Relaxed structures from a DFT study of TiF4 adsorbed on Si-terminated C54-TiSi2(111) precovered with 8.8 CH3 per nm²

They can include metastable forms and reference structures, such as a clean host or a free molecule. Learned potentials proposed many of the starting structures, and made any amorphous part.

A slab (C12F4H36Si48Ti25), relaxed in rev-vdW-DF2 with the first 30 atoms held:
125
Lattice="11.8869 0 0 -3.2621 11.4608 0 0 0 27.5" pbc="T T F"
Si 0.07 2.651 6
Si 6.014 2.651 6
Si 2.945 6.471 6
Si 8.889 6.471 6
Si -0.123 10.292 6
Si 5.82 10.292 6
Si 3.042 1.896 6.934
Si 8.986 1.896 6.934
Si -0.026 5.716 6.934
Si 5.917 5.716 6.934
Si 2.849 9.536 6.934
Si 8.792 9.536 6.934
Ti 5.072 0.384 7.256
Ti 11.016 0.384 7.256
Ti 2.004 4.204 7.256
Ti 7.947 4.204 7.256
Ti -1.065 8.024 7.256
Ti 4.879 8.024 7.256
Ti -0.968 3.448 8.19
Ti 4.975 3.448 8.19
Ti 1.907 7.269 8.19
Ti 7.85 7.269 8.19
Ti -1.162 11.089 8.19
Ti 4.782 11.089 8.19
Si 1.062 1.936 8.512
Si 7.005 1.936 8.512
Si 3.937 5.757 8.512
Si 9.88 5.757 8.512
Si 0.868 9.577 8.512
Si 6.812 9.577 8.512
Si -2.173 8.841 9.447
Si 3.771 8.841 9.447
Si 4.016 1.188 9.488
Si 9.958 1.189 9.486
Si 0.927 5.032 9.458
Si 6.87 5.034 9.457
Si 2.911 3.435 9.698
Si 8.852 3.436 9.695
Si -0.156 7.27 9.707
Si 5.788 7.273 9.709
Si 2.74 11.097 9.774
Si 8.681 11.098 9.771
Si -0.299 10.239 10.426
Si 5.646 10.242 10.43
Si 2.823 6.547 10.545
Si 8.766 6.548 10.545
Si 0 2.731 10.695
Si 5.941 2.733 10.692
Ti -1.115 5.038 11.065
Ti 4.828 5.038 11.066
Ti 1.835 8.846 11.118
Ti 7.78 8.849 11.119
Ti 1.979 1.076 11.185
Ti 7.921 1.081 11.181
Ti 1.868 4.218 11.902
Ti 7.811 4.221 11.898
Ti -1.199 8.01 11.886
Ti 4.741 8.014 11.888
Ti 5.101 0.498 11.983
Ti 11.03 0.493 11.978
Si 3.85 2.74 12.01
Si 9.792 2.742 12.005
Si 0.843 6.557 12.343
Si 6.783 6.558 12.338
Si -0.091 10.352 12.671
Si 5.831 10.36 12.677
Si -2.498 10.09 12.905
Si 3.423 10.069 12.94
Si 3.247 6.215 13.045
Si 9.189 6.216 13.045
Si 1.028 1.88 13.638
Si 6.974 1.88 13.641
H 4.478 0.628 13.914
H 10.431 0.61 13.921
H -0.226 4.133 13.941
H 5.703 4.122 13.94
H 7.453 4.513 13.947
H 1.53 4.503 13.96
C 0.285 7.301 14.067
C 6.235 7.308 14.061
H -0.647 7.916 14.071
H 5.307 7.929 14.073
C 0.762 3.722 14.181
C 6.697 3.723 14.176
C 5.263 1.29 14.365
C 11.196 1.306 14.355
H 1.073 7.95 14.471
H 7.027 7.955 14.461
H 10.643 2.206 14.642
H 4.726 2.187 14.692
H 0.084 6.469 14.759
H 6.037 6.477 14.757
C -2.738 9.835 14.809
C 3.194 9.815 14.843
H 2.692 0.456 15.022
H 8.627 0.459 15.044
C 3.326 5.945 14.967
C 9.262 5.949 14.967
H 8.07 9.911 15.021
C 2.154 1.408 15.111
C 8.098 1.416 15.119
H -2.405 8.827 15.093
H 3.536 8.809 15.123
H 2.124 9.891 15.099
H 3.786 4.966 15.181
H 9.741 4.979 15.18
H 5.545 0.719 15.262
H 11.474 0.778 15.279
H 2.889 2.21 15.256
H 8.836 2.216 15.262
H 0.847 3.648 15.279
H 6.792 3.659 15.274
H 2.32 5.95 15.412
H 8.255 5.931 15.408
H -2.199 10.557 15.435
H 3.92 6.719 15.473
H 9.835 6.732 15.482
H 3.753 10.527 15.461
H 1.531 1.373 16.02
H 7.469 1.395 16.024
F 6.091 9.751 16.59
F 8.263 11.312 17.734
F 8.377 8.38 17.758
Ti 7.331 9.806 17.862
F 6.513 9.789 19.428

A slab (C12F4H36Si48Ti25), relaxed in rev-vdW-DF2 with the first 30 atoms held:
125
Lattice="11.8869 0 0 -3.2621 11.4608 0 0 0 27.5" pbc="T T F"
Si 0.07 2.651 6
Si 6.014 2.651 6
Si 2.945 6.471 6
Si 8.889 6.471 6
Si -0.123 10.292 6
Si 5.82 10.292 6
Si 3.042 1.896 6.934
Si 8.986 1.896 6.934
Si -0.026 5.716 6.934
Si 5.917 5.716 6.934
Si 2.849 9.536 6.934
Si 8.792 9.536 6.934
Ti 5.072 0.384 7.256
Ti 11.016 0.384 7.256
Ti 2.004 4.204 7.256
Ti 7.947 4.204 7.256
Ti -1.065 8.024 7.256
Ti 4.879 8.024 7.256
Ti -0.968 3.448 8.19
Ti 4.975 3.448 8.19
Ti 1.907 7.269 8.19
Ti 7.85 7.269 8.19
Ti -1.162 11.089 8.19
Ti 4.782 11.089 8.19
Si 1.062 1.936 8.512
Si 7.005 1.936 8.512
Si 3.937 5.757 8.512
Si 9.88 5.757 8.512
Si 0.868 9.577 8.512
Si 6.812 9.577 8.512
Si 0.895 5.02 9.447
Si 6.84 5.02 9.447
Si 3.996 1.212 9.457
Si 9.94 1.213 9.458
Si -2.122 8.828 9.488
Si 3.822 8.828 9.488
Si 2.913 3.45 9.706
Si 8.855 3.452 9.707
Si 2.718 11.075 9.696
Si 8.661 11.074 9.697
Si -0.137 7.278 9.774
Si 5.808 7.277 9.774
Si 2.768 6.419 10.425
Si 8.714 6.421 10.43
Si -0.053 2.728 10.546
Si 5.891 2.728 10.546
Si -0.196 10.37 10.694
Si 5.747 10.372 10.691
Ti 1.954 1.216 11.062
Ti 7.898 1.218 11.064
Ti -1.038 5.029 11.121
Ti 4.904 5.027 11.116
Ti 1.784 8.717 11.185
Ti 7.727 8.72 11.181
Ti 4.935 0.397 11.896
Ti 10.878 0.399 11.899
Ti 1.869 4.189 11.887
Ti 7.809 4.19 11.888
Ti -1.046 8.131 11.987
Ti 4.905 8.137 11.984
Si -2.287 10.381 12.012
Si 3.655 10.381 12.01
Si 3.915 2.737 12.337
Si 9.858 2.743 12.345
Si 2.973 6.532 12.67
Si 8.901 6.537 12.676
Si 6.493 6.248 12.939
Si 0.565 6.257 12.927
Si 0.378 2.385 13.044
Si 6.32 2.384 13.044
Si 0.828 9.521 13.636
Si 6.774 9.53 13.634
H 2.809 0.294 13.932
H 8.752 0.305 13.933
H 4.555 0.696 13.94
H 10.498 0.707 13.941
H -1.664 8.259 13.921
H 4.282 8.268 13.915
C 3.363 3.482 14.063
C 9.312 3.487 14.078
H 2.43 4.096 14.07
H 8.377 4.099 14.087
C 0.543 11.362 14.169
C 6.486 11.372 14.168
C -0.871 8.912 14.372
C 5.072 8.925 14.366
H 4.152 4.133 14.463
H 10.108 4.139 14.464
H -1.404 9.804 14.718
H 4.537 9.818 14.706
H 3.166 2.65 14.756
H 9.123 2.654 14.773
C 0.368 5.99 14.832
C 6.275 5.989 14.845
C 0.464 2.092 14.96
C 6.391 2.091 14.96
H 2.503 8.12 15.031
H 8.437 8.126 15.043
H 0.665 4.963 15.088
H 6.585 4.969 15.113
H -0.688 6.114 15.116
H 5.212 6.095 15.118
C 1.963 9.071 15.11
C 7.904 9.081 15.107
H 0.94 1.117 15.155
H 6.834 1.102 15.161
H 2.694 9.878 15.245
H 8.641 9.885 15.236
H -0.581 8.327 15.257
H 5.365 8.347 15.253
H 0.636 11.299 15.268
H 6.581 11.305 15.266
H -0.538 2.075 15.412
H 5.384 2.105 15.402
H 0.973 6.672 15.444
H 6.992 2.846 15.483
H 1.044 2.867 15.48
H 6.864 6.684 15.456
H 1.341 9.044 16.02
H 7.283 9.068 16.018
F 9.275 6.275 16.65
F 10.763 3.902 17.415
F 7.876 3.913 17.574
Ti 9.339 4.895 17.769
F 9.434 5.498 19.429

A slab (C12F4H36Si48Ti25, net moment 0.1 μB), relaxed in rev-vdW-DF2 with the first 30 atoms held:
125
Lattice="11.8869 0 0 -3.2621 11.4608 0 0 0 27.5" pbc="T T F"
Si 0.07 2.651 6
Si 6.014 2.651 6
Si 2.945 6.471 6
Si 8.889 6.471 6
Si -0.123 10.292 6
Si 5.82 10.292 6
Si 3.042 1.896 6.934
Si 8.986 1.896 6.934
Si -0.026 5.716 6.934
Si 5.917 5.716 6.934
Si 2.849 9.536 6.934
Si 8.792 9.536 6.934
Ti 5.072 0.384 7.256
Ti 11.016 0.384 7.256
Ti 2.004 4.204 7.256
Ti 7.947 4.204 7.256
Ti -1.065 8.024 7.256
Ti 4.879 8.024 7.256
Ti -0.968 3.448 8.19
Ti 4.975 3.448 8.19
Ti 1.907 7.269 8.19
Ti 7.85 7.269 8.19
Ti -1.162 11.089 8.19
Ti 4.782 11.089 8.19
Si 1.062 1.936 8.512
Si 7.005 1.936 8.512
Si 3.937 5.757 8.512
Si 9.88 5.757 8.512
Si 0.868 9.577 8.512
Si 6.812 9.577 8.512
Si 0.892 5.019 9.444
Si 6.842 5.024 9.448
Si 3.989 1.218 9.454
Si 9.935 1.218 9.457
Si -2.12 8.826 9.487
Si 3.818 8.828 9.485
Si 2.914 3.454 9.708
Si 8.856 3.454 9.709
Si 2.709 11.085 9.693
Si 8.653 11.079 9.686
Si -0.136 7.276 9.774
Si 5.808 7.277 9.773
Si 2.765 6.408 10.423
Si 8.722 6.423 10.438
Si -0.053 2.728 10.541
Si 5.889 2.726 10.538
Si -0.179 10.371 10.701
Si 5.758 10.376 10.692
Ti 1.952 1.222 11.065
Ti 7.894 1.22 11.071
Ti -1.035 5.028 11.125
Ti 4.908 5.026 11.126
Ti 1.786 8.699 11.187
Ti 7.727 8.72 11.189
Ti 4.937 0.409 11.912
Ti 10.882 0.411 11.89
Ti 1.867 4.196 11.885
Ti 7.81 4.204 11.883
Ti -1.046 8.124 11.981
Ti 4.904 8.131 11.979
Si -2.288 10.388 11.97
Si 3.658 10.372 11.967
Si 9.843 2.741 12.343
Si 3.9 2.743 12.363
Si 2.98 6.522 12.664
Si 8.916 6.537 12.69
Si 0.56 6.255 12.938
Si 6.503 6.263 12.937
Si 0.36 2.406 13.04
Si 6.296 2.434 13.038
H 3.393 0.432 13.641
Si 6.762 9.518 13.643
Si 0.88 9.396 13.683
H 8.791 0.322 13.921
H -1.673 8.35 13.943
H 4.277 8.258 13.92
H 10.554 0.667 13.952
H 5.15 0.244 14.114
C 3.331 3.475 14.091
C 9.264 3.475 14.062
H 2.403 4.095 14.098
H 8.326 4.082 14.058
C 0.872 11.253 14.167
C 6.509 11.362 14.174
C -0.927 9.095 14.324
C 5.03 8.967 14.355
H -1.448 10.058 14.414
H 4.127 4.114 14.5
H 10.035 4.134 14.481
H 4.466 9.871 14.614
H 3.126 2.631 14.765
H 9.062 2.642 14.752
C 0.352 6 14.844
C 6.261 6.034 14.841
C 0.445 2.186 14.964
C 6.392 2.177 14.96
H -0.182 5.047 14.974
H 2.449 7.844 15.044
H 8.416 8.09 15.033
H 6.628 5.045 15.148
H 5.187 6.079 15.085
C 7.891 9.049 15.116
H 1.092 1.322 15.194
H 7.005 1.285 15.176
C 1.924 8.798 15.176
H 0.608 11.335 15.233
H -0.242 6.775 15.345
H 5.293 8.451 15.291
H -0.761 8.724 15.349
H 8.636 9.843 15.255
H 6.583 11.299 15.274
H -0.546 1.989 15.398
H 5.394 2.009 15.386
H 1.311 5.908 15.373
H 2.665 9.569 15.423
H 6.844 3.031 15.48
H 0.862 3.071 15.463
H 6.782 6.778 15.455
H 1.258 8.701 16.048
H 7.27 9.028 16.027
F 3.405 1.721 17.177
F 2.155 4.345 17.368
F 5.03 4.106 17.51
Ti 3.495 3.33 17.938
F 3.392 3.146 19.694

A slab (C12F4H36Si48Ti25), relaxed in rev-vdW-DF2 with the first 30 atoms held:
125
Lattice="11.8869 0 0 -3.2621 11.4608 0 0 0 27.5" pbc="T T F"
Si 0.07 2.651 6
Si 6.014 2.651 6
Si 2.945 6.471 6
Si 8.889 6.471 6
Si -0.123 10.292 6
Si 5.82 10.292 6
Si 3.042 1.896 6.934
Si 8.986 1.896 6.934
Si -0.026 5.716 6.934
Si 5.917 5.716 6.934
Si 2.849 9.536 6.934
Si 8.792 9.536 6.934
Ti 5.072 0.384 7.256
Ti 11.016 0.384 7.256
Ti 2.004 4.204 7.256
Ti 7.947 4.204 7.256
Ti -1.065 8.024 7.256
Ti 4.879 8.024 7.256
Ti -0.968 3.448 8.19
Ti 4.975 3.448 8.19
Ti 1.907 7.269 8.19
Ti 7.85 7.269 8.19
Ti -1.162 11.089 8.19
Ti 4.782 11.089 8.19
Si 1.062 1.936 8.512
Si 7.005 1.936 8.512
Si 3.937 5.757 8.512
Si 9.88 5.757 8.512
Si 0.868 9.577 8.512
Si 6.812 9.577 8.512
Si 0.896 5.019 9.447
Si 6.839 5.02 9.447
Si 3.997 1.211 9.457
Si 9.94 1.213 9.458
Si -2.122 8.828 9.488
Si 3.822 8.828 9.488
Si 2.913 3.45 9.706
Si 8.855 3.452 9.707
Si 2.718 11.074 9.696
Si 8.661 11.074 9.697
Si -0.137 7.278 9.774
Si 5.808 7.277 9.774
Si 2.768 6.419 10.426
Si 8.713 6.42 10.429
Si -0.052 2.728 10.546
Si 5.891 2.727 10.546
Si -0.196 10.369 10.694
Si 5.747 10.372 10.691
Ti 1.954 1.216 11.061
Ti 7.898 1.218 11.064
Ti -1.039 5.029 11.12
Ti 4.904 5.026 11.117
Ti 1.784 8.716 11.185
Ti 7.727 8.72 11.181
Ti 4.936 0.397 11.896
Ti 10.877 0.398 11.898
Ti 1.869 4.187 11.887
Ti 7.81 4.19 11.888
Ti -1.044 8.131 11.988
Ti 4.905 8.136 11.984
Si -2.286 10.381 12.013
Si 3.655 10.38 12.01
Si 3.915 2.736 12.339
Si 9.86 2.743 12.344
Si 2.971 6.531 12.67
Si 8.902 6.537 12.676
Si 6.495 6.248 12.94
Si 0.564 6.253 12.928
Si 0.38 2.38 13.045
Si 6.32 2.384 13.044
Si 0.829 9.515 13.638
Si 6.774 9.533 13.633
H 2.814 0.291 13.934
H 8.743 0.302 13.931
H 4.562 0.689 13.942
H 10.487 0.713 13.936
H -1.666 8.259 13.921
H 4.285 8.264 13.916
C 3.365 3.482 14.064
C 9.314 3.486 14.077
H 2.431 4.094 14.073
H 8.381 4.099 14.086
C 0.547 11.357 14.172
C 6.48 11.374 14.165
C -0.869 8.906 14.374
C 5.074 8.923 14.367
H 4.153 4.133 14.463
H 10.111 4.136 14.463
H -1.398 9.797 14.727
H 4.537 9.814 14.709
H 3.171 2.65 14.758
H 9.124 2.653 14.772
C 0.364 5.981 14.832
C 6.281 5.99 14.846
C 0.464 2.082 14.96
C 6.392 2.094 14.96
H 2.502 8.111 15.031
H 8.439 8.134 15.044
H 0.655 4.951 15.084
H 6.598 4.972 15.115
H -0.691 6.111 15.117
H 5.219 6.092 15.121
C 1.963 9.062 15.112
C 7.906 9.089 15.105
H 0.924 1.099 15.152
H 6.842 1.108 15.162
H 2.696 9.868 15.249
H 8.643 9.894 15.229
H -0.579 8.315 15.255
H 5.37 8.344 15.253
H 0.64 11.294 15.27
H 6.576 11.308 15.263
H -0.538 2.08 15.412
H 5.386 2.101 15.402
H 0.974 6.656 15.447
H 1.057 2.846 15.481
H 6.989 2.853 15.483
H 6.869 6.689 15.455
H 1.341 9.034 16.021
H 7.286 9.079 16.017
F 9.277 6.288 16.663
F -1.101 3.924 17.413
F 7.899 3.904 17.565
Ti 9.351 4.9 17.771
F 9.436 5.491 19.436

A slab (C12F4H36Si48Ti25), relaxed in rev-vdW-DF2 with the first 30 atoms held:
125
Lattice="11.8869 0 0 -3.2621 11.4608 0 0 0 27.5" pbc="T T F"
Si 0.07 2.651 6
Si 6.014 2.651 6
Si 2.945 6.471 6
Si 8.889 6.471 6
Si -0.123 10.292 6
Si 5.82 10.292 6
Si 3.042 1.896 6.934
Si 8.986 1.896 6.934
Si -0.026 5.716 6.934
Si 5.917 5.716 6.934
Si 2.849 9.536 6.934
Si 8.792 9.536 6.934
Ti 5.072 0.384 7.256
Ti 11.016 0.384 7.256
Ti 2.004 4.204 7.256
Ti 7.947 4.204 7.256
Ti -1.065 8.024 7.256
Ti 4.879 8.024 7.256
Ti -0.968 3.448 8.19
Ti 4.975 3.448 8.19
Ti 1.907 7.269 8.19
Ti 7.85 7.269 8.19
Ti -1.162 11.089 8.19
Ti 4.782 11.089 8.19
Si 1.062 1.936 8.512
Si 7.005 1.936 8.512
Si 3.937 5.757 8.512
Si 9.88 5.757 8.512
Si 0.868 9.577 8.512
Si 6.812 9.577 8.512
Si 0.895 5.02 9.447
Si 6.84 5.02 9.447
Si 3.996 1.212 9.457
Si 9.94 1.213 9.458
Si -2.123 8.828 9.488
Si 3.822 8.829 9.488
Si 2.912 3.45 9.706
Si 8.855 3.452 9.707
Si 2.718 11.075 9.696
Si 8.661 11.075 9.698
Si -0.137 7.278 9.774
Si 5.808 7.277 9.774
Si 2.768 6.42 10.425
Si 8.714 6.42 10.43
Si -0.053 2.728 10.545
Si 5.891 2.728 10.546
Si -0.197 10.37 10.694
Si 5.747 10.372 10.691
Ti 1.954 1.216 11.062
Ti 7.898 1.218 11.064
Ti -1.038 5.029 11.122
Ti 4.904 5.027 11.116
Ti 1.784 8.718 11.185
Ti 7.727 8.72 11.181
Ti 4.934 0.397 11.895
Ti 10.878 0.399 11.899
Ti 1.869 4.189 11.886
Ti 7.809 4.19 11.889
Ti -1.046 8.131 11.987
Ti 4.905 8.137 11.984
Si -2.288 10.381 12.013
Si 3.655 10.381 12.01
Si 3.915 2.738 12.336
Si 9.857 2.742 12.346
Si 2.973 6.533 12.669
Si 8.901 6.537 12.677
Si 6.493 6.248 12.939
Si 0.566 6.258 12.927
Si 0.377 2.387 13.044
Si 6.32 2.383 13.044
Si 0.826 9.523 13.636
Si 6.774 9.53 13.634
H 2.801 0.292 13.93
H 8.752 0.305 13.933
H 4.545 0.702 13.935
H 10.5 0.706 13.941
H -1.664 8.258 13.921
H 4.282 8.269 13.915
C 3.363 3.482 14.062
C 9.31 3.486 14.079
H 2.43 4.096 14.07
H 8.377 4.098 14.088
C 0.536 11.364 14.167
C 6.487 11.372 14.168
C -0.87 8.91 14.373
C 5.073 8.924 14.367
H 4.152 4.133 14.463
H 10.107 4.138 14.464
H -1.404 9.801 14.721
H 4.539 9.816 14.71
H 3.166 2.65 14.755
H 9.122 2.653 14.773
C 0.372 5.993 14.833
C 6.274 5.987 14.844
C 0.462 2.096 14.96
C 6.39 2.089 14.959
H 2.503 8.128 15.033
H 8.438 8.126 15.043
H 0.68 4.97 15.092
H 6.584 4.966 15.112
H -0.685 6.107 15.117
H 5.212 6.095 15.117
C 1.963 9.079 15.109
C 7.905 9.081 15.107
H 0.94 1.122 15.155
H 6.834 1.1 15.159
H 2.694 9.887 15.24
H 8.641 9.885 15.237
H -0.578 8.324 15.256
H 5.366 8.343 15.253
H 0.631 11.303 15.265
H 6.581 11.304 15.266
H -0.54 2.078 15.411
H 5.383 2.101 15.401
H 0.97 6.682 15.444
H 6.99 2.843 15.484
H 1.041 2.872 15.479
H 6.865 6.681 15.456
H 1.342 9.056 16.02
H 7.283 9.067 16.018
F 9.275 6.273 16.645
F 10.766 3.904 17.418
F 7.878 3.908 17.568
Ti 9.339 4.894 17.766
F 9.427 5.499 19.426

A slab (C12H36Si48Ti24), relaxed in rev-vdW-DF2 with the first 30 atoms held:
120
Lattice="11.8869 0 0 -3.2621 11.4608 0 0 0 27.5" pbc="T T F"
Si 0.07 2.651 6
Si 6.014 2.651 6
Si 2.945 6.471 6
Si 8.889 6.471 6
Si -0.123 10.292 6
Si 5.82 10.292 6
Si 3.042 1.896 6.934
Si 8.986 1.896 6.934
Si -0.026 5.716 6.934
Si 5.917 5.716 6.934
Si 2.849 9.536 6.934
Si 8.792 9.536 6.934
Ti 5.072 0.384 7.256
Ti 11.016 0.384 7.256
Ti 2.004 4.204 7.256
Ti 7.947 4.204 7.256
Ti -1.065 8.024 7.256
Ti 4.879 8.024 7.256
Ti -0.968 3.448 8.19
Ti 4.975 3.448 8.19
Ti 1.907 7.269 8.19
Ti 7.85 7.269 8.19
Ti -1.162 11.089 8.19
Ti 4.782 11.089 8.19
Si 1.062 1.936 8.512
Si 7.005 1.936 8.512
Si 3.937 5.757 8.512
Si 9.88 5.757 8.512
Si 0.868 9.577 8.512
Si 6.812 9.577 8.512
Si -2.172 8.839 9.447
Si 3.771 8.839 9.447
Si 4.016 1.187 9.488
Si 9.959 1.187 9.488
Si 0.928 5.032 9.457
Si 6.871 5.032 9.457
Si 2.912 3.432 9.695
Si 8.856 3.432 9.696
Si -0.156 7.271 9.706
Si 5.787 7.271 9.707
Si 2.739 11.097 9.775
Si 8.683 11.097 9.775
Si -0.299 10.24 10.429
Si 5.644 10.24 10.429
Si 2.821 6.546 10.545
Si 8.764 6.546 10.545
Si -0.001 2.73 10.696
Si 5.942 2.731 10.695
Ti -1.115 5.035 11.063
Ti 4.828 5.036 11.063
Ti 1.835 8.846 11.118
Ti 7.778 8.846 11.118
Ti 1.977 1.079 11.182
Ti 7.92 1.079 11.181
Ti 1.873 4.221 11.892
Ti 7.816 4.221 11.892
Ti -1.202 8.006 11.887
Ti 4.741 8.007 11.888
Ti 5.094 0.488 11.986
Ti 11.039 0.487 11.989
Si 3.851 2.737 12.011
Si 9.795 2.736 12.014
Si 0.846 6.555 12.338
Si 6.789 6.557 12.339
Si -0.111 10.353 12.675
Si 5.833 10.353 12.675
Si -2.518 10.061 12.94
Si 3.425 10.065 12.938
Si 3.25 6.204 13.045
Si 9.195 6.202 13.045
Si 1.02 1.873 13.635
Si 6.963 1.88 13.632
H 4.471 0.621 13.92
H 10.405 0.632 13.918
H -0.266 4.101 13.936
H 5.676 4.108 13.936
H 1.477 4.512 13.934
H 7.419 4.519 13.933
C 0.295 7.299 14.066
C 6.235 7.299 14.066
H -0.64 7.908 14.074
H 5.302 7.912 14.072
C 0.733 3.713 14.171
C 6.675 3.72 14.169
C 5.267 1.267 14.375
C 11.216 1.253 14.382
H 1.082 7.952 14.464
H 7.023 7.95 14.466
H 4.738 2.159 14.725
H 10.701 2.143 14.758
H 0.103 6.464 14.758
H 6.039 6.466 14.758
C -2.718 9.781 14.847
C 3.222 9.797 14.847
H 2.683 0.467 15.038
H 8.624 0.474 15.038
C 3.324 5.92 14.967
C 9.27 5.911 14.966
C 2.152 1.424 15.112
C 8.097 1.433 15.108
H -2.395 8.761 15.1
H 3.553 8.782 15.109
H 2.16 9.886 15.127
H 8.108 9.875 15.132
H 11.511 0.641 15.245
H 2.892 2.225 15.241
H 8.84 2.232 15.23
H 3.777 4.935 15.173
H 9.701 4.917 15.168
H 5.561 0.679 15.255
H 0.832 3.654 15.268
H 6.776 3.659 15.267
H 2.317 5.927 15.408
H 8.264 5.939 15.411
H 3.922 6.685 15.482
H 9.886 6.661 15.482
H -2.132 10.475 15.463
H 3.802 10.501 15.459
H 1.531 1.409 16.022
H 7.478 1.425 16.02
